DFT results

| Crystal | Symmetry | Case | Theory | Remark | Result | measured |
|---|---|---|---|---|---|---|
| Hf5Sn2S12 | C2/m | - | r²SCAN+rVV10 | - | density 5.63 g/cm³; energy above competing phases 23 meV/atom | - |
| B3KN6Sr4 | No. 229 | - | r2SCAN | - | volume 16.5 Å³/atom | - |
| Ca3Cu3GaZn | No. 36 | - | PBE | - | volume 21.1 Å³/atom | - |
| F3LiSr | No. 221 | - | HSE06 | - | calculated band gap 9.51 eV | - |
| CeO4Ta | No. 13 | - | PBE | - | magnetic moment 0.00 μB/atom | - |
| NiAs-type MnSe | P63/mmc | - | PBE | - | formation energy -0.42 eV/atom | MnSe (Fm-3m): formation enthalpy -178 kJ/mol |
| B2Be6O9 | No. 5 | - | r2SCAN | - | calculated least direct gap 7.39 eV | - |
| CdClO2Y | No. 156 | - | r²SCAN+U | - | density 5.26 g/cm³; energy above competing phases 91 meV/atom | - |
| BaGe2In2 | No. 62 | - | r2SCAN | - | magnetic moment 0.00 μB/atom | - |
| Fe2NiPt2 | No. 12 | - | r2SCAN | - | largest atomic moment 3.25 μB; magnetisation 1.37 T; size of the spin polarisation at Fermi level 57 %; lead of parallel spins over the best other order 79 meV per magnetic atom | - |
| VWCl6 | R-3 | - | r²SCAN+U | - | largest atomic moment 2.46 μB; magnetisation 0.32 T; lead of parallel spins over the best other order 10 meV per magnetic atom | - |
| Cl4CrV | No. 15 | - | r²SCAN+U | - | volume 23.2 Å³/atom | - |
| C6Cs2N6OsZn | No. 225 | - | r²SCAN+rVV10 | - | volume 18.5 Å³/atom | - |
| Ga2TiZn | No. 123 | - | r2SCAN | - | formation energy -0.41 eV/atom | - |
| FLuO3Se | No. 11 | - | r2SCAN | - | volume 16.1 Å³/atom | - |
| HfInO6Ta | No. 4 | - | PBE | - | volume 12.6 Å³/atom | - |
| CrFe3O6 | No. 8 | transition: Curie | r²SCAN+U fit to orders | - | Curie-Weiss temperature by the fit to orders -1160 K | - |
| F3Mo | No. 155 | - | r²SCAN+U | - | magnetic moment 0.00 μB/atom | - |
| MgAgAs-type AuLuSn | - | - | r²SCAN, under hydrostatic pressure | - | bulk modulus under hydrostatic pressure 95 GPa | - |
| FeTiO3 | R3c | - | r2SCAN | the magnetic order is undecided | largest atomic moment 3.40 μB; magnetisation 0.00 T | FeTiO3 (R-3): ordered moment 4 μB (for Fe, approximate, neutron diffraction) |
| Li2ZnSiO4 | C2221 | - | r2SCAN | - | density 3.37 g/cm³; energy above competing phases 15 meV/atom; cohesive energy 5.07 eV/atom | - |
| GeI3K | No. 11 | - | HSE06 | - | calculated least direct gap 2.89 eV | - |
| Br2Mn9Se8 | No. 3 | - | r²SCAN+rVV10 | - | formation energy -0.90 eV/atom | - |
| Ca3PbSe4 | No. 221 | - | r²SCAN+rVV10 | - | density 4.99 g/cm³; energy above competing phases 13 meV/atom; cohesive energy 4.48 eV/atom | - |